Computed values

intermetallic TiMo11 (space group Cmmm), (010) facet, 6.6 Å film
functional: r2SCAN meta-GGA
workfunction: 4.79 eV

magnesium lanthanum nickel silicide (MgLaNi2Si2) (space group P-3m1)
functional: r2SCAN meta-GGA
DOS within ~0.2 eV of EF: 0.603 states/eV per atom

scandium silver germanide (ScAgGe) (space group P-6m2)
functional: HISS
theoretical E_gap: 0.00 eV

calcium zinc phosphide (CaZnP) (space group C2/m), (110) facet, 7.4 Å film
functional: HSEsol
theoretical minimum direct band gap: 0.308 eV

intermetallic Pd9AuIn2 (space group P4/mmm), neutral In-site vacancy, 24-atom cell, from the pure elements
functional: SCAN+rVV10
remark: doubtful: it includes the strain energy of another functional's geometry
E_form: 3.67 eV

Y2ScGaN4 (space group C2/m), neutral Y-on-Sc antisite, 32-atom cell, from the pure elements
functional: r2SCAN+SOC
E_form: 0.68 eV

BeO (space group P42/mnm)
functional: r2SCAN meta-GGA
theoretical E_gap: 8.05 eV
expt.: BeO (P63mc): band gap 10.59 eV (ground-state structure, not zinc-blende; at Γ)

intermetallic ScAuGa (space group P-6m2), neutral antisite Au on the Ga sublattice, 36-atom cell, from the pure elements
functional: HSE06 hybrid DFT
remark: doubtful: it includes the strain energy of another functional's geometry
E_form: 0.42 eV

CdCN2 (cadmium cyanamide) (space group R-3m), (11-20) facet, 5.3 Å film
functional: DFT (PBEsol)
theoretical minimum direct band gap: 2.276 eV

calcium niobium oxide (CaNbO4) (space group P-1), (110) facet, 3.7 Å film
functional: TASK
EA: 2.25 eV

Mo2VReTe8 (space group Imm2)
functional: r2SCAN+rVV10
hole effective mass (harmonic mean over directions): 1.843 m0

1T-titanium disulfide (space group P-3m1), Se substituting for Ti, 1 in 9
functional: rVV10
substitution energy: 5.01 eV

intermetallic Ca2Au3Zn6 (space group P-62m)
functional: HSE06 hybrid DFT
remark: doubtful: it includes the strain energy of another functional's geometry
formation energy: -0.38 eV per atom

intermetallic ScZn2Ga (space group P4/mmm)
functional: HSEsol
DOS within ~0.4 eV of EF: 0.442 states/eV per atom

intermetallic PtAg (space group P-3m1), (10-11) facet, 9.3 Å film
functional: r2SCAN+SOC
theoretical E_gap: 0.00 eV

intermetallic AuAg2 (space group Immm), (100) facet, 7.1 Å film
functional: r2SCAN meta-GGA
mean NN distance: 2.831 Å
film thickness t from the outermost nuclear positions: 5.659 Å
minimum distance between any two atoms: 2.805 Å

zirconium titanium silicide (ZrTiSi) (space group P4/nmm)
functional: BEEF-vdW
formation energy: -0.77 eV per atom

intermetallic TaVPt6 (space group Pmm2)
functional: PET-OMAD-S (machine-learned potential)
energy of mixing ΔE_mix (reference states: VPt3 and TaPt3, both in space group Pmmn): 4.638 meV atom⁻¹

NbSn2S4Se2 (space group C2/m), neutral S-site vacancy (next to 3 Sn), 27-atom cell
functional: optB88-vdW
DOS within ~0.4 eV of EF: 0.284 states/eV per atom

BaMoSbO6 (space group P312), (11-20) facet, 10.8 Å film
functional: HSE06 hybrid DFT
EA: 4.16 eV

lithium calcium iodide (Li2CaI4) (space group C2/m), (110) facet, 13.0 Å film
functional: HSE06 hybrid DFT
EA: 2.22 eV

Zr8C3N2 (space group C2/m)
functional: r2SCAN+SOC
remark: doubtful: it includes the strain energy of another functional's geometry
formation energy: -1.17 eV per atom

lanthanum platinum arsenide (La2PtAs) (space group Cmcm), (110) facet, 8.1 Å film
functional: DFT (PBEsol)
workfunction: 2.43 eV

gallium aluminum phosphide (GaAlP2) (space group R-3m), (11-20) facet, 5.8 Å film
functional: HSE06 hybrid DFT
EA: 4.66 eV

L21 VCo2Ga
functional: OFR2
remark: doubtful: the average over energy may be far from the value at the Fermi level itself, and can even change the other way
DOS spin polarization near EF: 81.29 %

Ga3BN2P2 (space group P3m1)
functional: HSE06 hybrid DFT
DOS within ~0.2 eV of EF: 0.035 states/eV per atom

magnesium cadmium selenide (MgCd2Se3) (space group C2/m), Tl substituting for Cd (site 1 of 3), 1 in 12
functional: optB86b-vdW
remark: doubtful
theoretical widest band gap in the vicinity of the Fermi level: 0.441 eV

SrBiO2Cl (space group P21/m), (010) surface, 8.4 Å film
functional: TM
ionization potential (IP): 5.52 eV

In2Te3 (indium(III) telluride) (space group Cm), As substituting for Te (3-fold site), 1 in 21
functional: HSE06 hybrid DFT
theoretical widest band gap in the vicinity of the Fermi level: 0.833 eV
theoretical gap between the highest occupied and lowest unoccupied levels: 0.000 eV
expt.: undoped In2Te3 (sphalerite, high-temperature, F-43m): band gap 1.0 eV (298 K, approximate)

intermetallic Ag3Cu2 (space group P4/mmm), (101) facet, 11.1 Å film
functional: HSE06 hybrid DFT
DOS within ~0.2 eV of EF: 0.236 states/eV per atom

iridium gallium oxide (IrGa2O6) (space group Pnnm)
functional: HSEsol+SOC
DOS within ~0.4 eV of EF: 0.184 states/eV per atom

intermetallic Nb8Ru3IrCo12 (space group R-3m)
functional: SevenNet-l3i5 (machine-learned potential)
elastic tensor component C44: 44.52 GPa
maximum zone-centre vibrational frequency of the computational cell: 311.7 cm^-1
isotropic Poisson ratio (VRH): 0.384
longitudinal sound velocity vl (polycrystalline): 5.447 km s⁻¹
transverse sound velocity vt of the polycrystalline aggregate: 2.365 km s⁻¹
θD from the mean sound velocity: 333.5 K